compound, system, functional, remark, isotropic ²⁹Si hyperfine coupling a [MHz], axial ²⁹Si hyperfine coupling b (A∥ = a + 2b) [MHz]
diamond cubic Si, "tungsten interstitial, charge +1, spin 1/2, about C3v symmetry, nucleus: Si with 4 Si at 2.35 to 2.36 Å, 6.09 Å from the atom with the most spin, mean of 6 alike", r2SCAN on HSE06 geometries, sensitive to the k-mesh; the isotropic part lacks core polarization, -4.62, -0.67